Simulation summary

| Crystal | Case | Theory | Remark | Result |
|---|---|---|---|---|
| amorphous oxide of Ga and Zn in the atomic ratio 1:5 | Zn atom (bonded to 4 O; 3.83 Å from the defect) at an O vacancy holding one H (charge -1; as H on metal; the missing O was bonded to 4 Zn; nearest metals Zn at 1.9 Å, Zn at 2.0 Å, Zn at 2.1 Å, Zn at 2.2 Å and Zn at 3.4 Å) | LAK on r²SCAN geometries | such values missed their lab check; a learned potential made the glass; it may ionize in a larger cell; metals trap two of the electrons, and in HSE06 such forms are almost never as stable as charge +1 | zinc-67 quadrupolar coupling C_Q 11.5 MHz |
| amorphous In-Zn oxide (In:Zn = 1:2) | Zn atom (with a share of the trapped electrons; neighbours O at 1.90, 2.03 and 2.09 Å; nearest metal Zn at 2.43 Å; 2.95 Å from the defect) at interstitial H (charge -1; as a hydroxyl; nearest metals Zn at 2.5 Å, Zn at 2.5 Å, In at 2.7 Å, In at 2.9 Å and Zn at 3.0 Å) | HSE06 on r²SCAN geometries | such values missed their lab check; a learned potential made the glass; it may ionize in a larger cell; metals trap two of the electrons, and in HSE06 such forms are almost never as stable as charge +1; includes a lasting rearrangement of the glass | zinc-67 quadrupolar coupling C_Q -19.7 MHz; asymmetry parameter η of the electric field gradient tensor 0.63 |